Calculations on a Si–O defect pair (Si_Zr–Oᵢ) in m-zirconium(IV) oxide (charge +1, spin 1/2, about C1 symmetry, nucleus: Zr with 8 O at 2.04 to 2.71 Å, 2.71 Å from the atom with the most spin) with HSE06 yield a quadrupolar coupling constant of ⁹¹Zr of -59.5 MHz, a ηQ of 0.36, a N↑ − N↓ in the atom's Voronoi cell of -0.003 electrons, a s-orbital spin population in the atom's PAW sphere of -0.001 electrons and a d contribution to the site's PAW-sphere spin magnetisation of -0.003 electrons.